1. Pd1 S1 Sn1 (Pca2_1, orthorhombic): r²SCAN isotropic shear modulus μ (Hill approximation) 50.65 GPa, Hill Young's modulus EH 130.8 GPa, Poisson's ratio νH in the Hill approximation 0.291, speed of sound (longitudinal, polycrystalline) 4.866 km/s, S-wave velocity of the polycrystalline material 2.642 km/s
2. ordered SnS1.75Te0.25 (Pm, monoclinic), S_{Sn} (q = 0) (site 1 of 4), 24-atom supercell, elemental reference states: HSE06+D3(BJ) (remark: doubtful: it includes the strain energy of another functional's geometry) formation enthalpy 2.71 eV
3. aluminum sulfide (Al2S3) (Cmc2_1, orthorhombic): DFT-LDA V/N 18.8 A^3/atom
4. LaCr2P2 (I4/mmm), (101) surface, 10.7 Å film: HSE (remark: doubtful: it includes the strain energy of another functional's geometry) surface energy σ 1.02 J m-2
5. C1 Ce1 Mo2 Si2 (P4/mmm, tetragonal), Al_{Si}, substituted fraction x = 1/8: optB86b-vdW DOS near EF (about ±0.4 eV) 1.457 states/eV per atom
6. Al1 As1 Ga3 P3 (Pmm2, orthorhombic), V_{As} (q = 0), 32-atom supercell, elemental reference states: SCAN+rVV10 (remark: doubtful: it includes the strain energy of another functional's geometry) formation enthalpy 3.68 eV
7. Cd2 Mg1 Se4 Zn1 (P3m1, trigonal), P_{Se} (next to 3 Mg and 1 Zn), substituted fraction x = 1/16: r²SCAN a-axis lattice constant 4.199 Å, c 13.92 Å, average distance from the dopant site to its 4 nearest neighbors 2.473 Å, atomic volume change ΔΩ/Ω0 -0.339 %
8. Sb3 Se2 (R-3m, rhombohedral): r2SCAN+rVV10 DOS near EF (about ±0.4 eV) 0.492 states/eV per atom
9. Hf3S5Te (P3m1), I substituting for S (site 3 of 5), 1 in 20: r2SCAN+D3(BJ) a-axis lattice constant 3.683 Å, c 18.50 Å, average distance from the dopant site to its 3 nearest neighbors 2.949 Å, atomic volume change ΔΩ/Ω0 2.088 %
10. MgMo4Ir5 (P4/mmm), (110) surface, 7.8 Å film: SevenNet-l3i5 (machine-learned potential) surface energy σ 2.39 J m-2
11. WMn2Si (Cmmm): BEEF-vdW theoretical energy band gap 0.00 eV
12. Bi2 La7 N2 Sb1 (I4/mmm, tetragonal), V_{La} (q = 0) (site 1 of 3), cell size N_atoms = 24: DFT-LDA DOS near EF (about ±0.4 eV) 0.707 states/eV per atom
13. Al1 Pt1 Ti1 (P6_3/mmc, hexagonal), Ge_{Al}, substituted fraction x = 1/12: r²SCAN DOS near EF (about ±0.4 eV) 0.684 states/eV per atom
14. C4 Nb1 Ta2 V1 (R-3m, rhombohedral), (11-20) slab, 6.2 Å thin film: r²SCAN DOS near EF (about ±0.2 eV) 0.464 states/eV per atom
15. Ag1 Al2 Cu3 (P3m1, trigonal), (11-20) slab, 5.5 Å thin film: HSE (remark: doubtful: the cells may differ in a second way, such as a distortion that only some of them made, so their differences needn't come from the stated change) work function 4.17 eV
16. L12 PuPd3 (Pm-3m, cubic), (111) slab, 4.7 Å thin film: MS0 theoretical energy band gap 0.00 eV; vs experimental value: bulk PuPd3 (AuCu3 type, Pm-3m): band gap 0 eV (a metal, no gap)
17. magnesium oxide (MgO) (Fm-3m, cubic), Ni_{Mg}, substituted fraction x = 1/27: mBJ total magnetization of the cell 2 μ_B, highest spin magnetic moment among all atomic sites 1.775 μ_B
18. Al5P3As2 (Cm), (010) surface, 5.9 Å film: HISS CBM depth below vacuum 4.94 eV
19. Br2 I1 Sc1 (C2/m, monoclinic), Y_{Sc}, substituted fraction x = 1/8: HSE06+D3(BJ) energy of substitution -0.65 eV
20. Cr3Si-type Nb3Si, vanadium replacing niobium, substituted fraction x = 1/24: r²SCAN a-axis lattice constant 5.084 Å, average distance from the dopant site to its 14 nearest neighbors 2.928 Å, atomic volume change ΔΩ/Ω0 -0.869 %
21. As2 Ba3 S8 (P-3m1, trigonal): GGA-PBEsol theoretical energy band gap 0.82 eV
22. KGdS2 (R-3m): r2SCAN+SOC (remark: doubtful) highest spin magnetic moment among all atomic sites 6.739 μ_B, largest orbital moment magnitude on any atom 0.001 μ_B
23. Al4 C6 Hf2 Nb1 (R-3m, rhombohedral), W_{Hf}, substituted fraction x = 1/8: SevenNet-l3i5 (machine-learned potential) energy of substitution 2.66 eV
24. In3 Mg12 Rh1 (P4/mmm, tetragonal), V_{Mg} (q = 0) (site 4 of 5), cell size N_atoms = 32: GGA-PBEsol DOS near EF (about ±0.4 eV) 0.440 states/eV per atom
25. Co5 Ni1 Ru1 (R3m, rhombohedral), (11-20) slab, 5.0 Å thin film: r²SCAN work function 4.41 eV
26. Au1 Co1 F6 (P-1, triclinic), ultrathin sheet, 2 layers thick: r2SCAN+rVV10 net magnetic moment μ 0.50 Bohr magnetons per atom
27. Cu2 Nb1 (P6/mmm, hexagonal), (11-20) slab, 10.6 Å thin film: WC DOS near EF (about ±0.2 eV) 0.745 states/eV per atom
28. TiSnSe4 (P2/c): rVV10 DOS near EF (about ±0.4 eV) 0.373 states/eV per atom, isotropic shear modulus μ (Hill approximation) 15.95 GPa, Hill Young's modulus EH 41.63 GPa, Poisson's ratio νH in the Hill approximation 0.305
29. Ir1 La1 O4 (P2_1/c, monoclinic), Ru_{Ir}, substituted fraction x = 1/4: HSE (remark: doubtful: it includes the strain energy of another functional's geometry) energy of substitution -3.16 eV
30. F1 P1 Rh1 Sr1 (P4/nmm, tetragonal): BLYP DOS near EF (about ±0.4 eV) 0.441 states/eV per atom
31. MoCoNi2 (Cmcm), (001) surface, 8.3 Å film: MACE-MPA-0 (machine-learned potential) surface energy σ 2.39 J m-2
32. ordered Cd0.875Zn0.125S (Imm2, orthorhombic), Li_{i} (q = 0), cell size N_atoms = 32: HSE theoretical largest eigenvalue gap in the neighborhood of the Fermi level 1.114 eV, theoretical energy gap between occupied and unoccupied states 0.000 eV